Calculated properties

Calculations on N on O's site in pyrite-type SnO2 in Pa-3 with r2SCAN with HSE06 band edges (remark: further charges may be stable) yield a N_unpaired (q = +3) of 0.00, a N_unpaired (q = +1) of 0.00 and a N_unpaired (q = 0) of 1.
Calculations on the Sb vacancy (V_{Sb}) in BaSb2O6 in #162 (at the defect's most favorable μ limit) with r2SCAN with HSE06 band edges yield a defect formation energy of the 0 charge state for EF at the valence band edge of 8.00 eV, a defect formation energy of the -1 charge state for EF at the valence band edge of 10.71 eV, a defect formation energy of the -2 charge state for EF at the valence band edge of 14.09 eV, a defect formation energy of the -3 charge state for EF at the valence band edge of 17.75 eV, a defect formation energy of the -4 charge state for EF at the valence band edge of 21.97 eV and a defect formation energy of the -5 charge state for EF at the valence band edge of 26.88 eV.
Calculations on the (001) face of TiGeSb in #129 (outermost layer Sb, subsurface Ti) with DFT (r2SCAN) yield a displacement of surface antimony atoms away from the middle of the slab of -0.11 Å.
Calculations on the (100) face of Mg4TeSe2S in #115 (outermost layer Mg2TeS, subsurface Mg2Se2 and, on the other side, outermost layer Mg2Se2, subsurface Mg2TeS) with r2SCAN+rVV10 yield a surface energy γ̄ (mean of top and bottom surfaces) of 0.58 J/m^2, an energy of filled surface states above the top of the valence band of 0.22 eV and a tensile surface stress averaged over both faces and all in-plane directions of 0.1 N/m.